First-principles data

Compound  Symmetry  Theory  Enthalpy of formation [eV atom⁻¹]
TlCa2PuCl8  P2/m  r²SCAN+rVV10  -2.38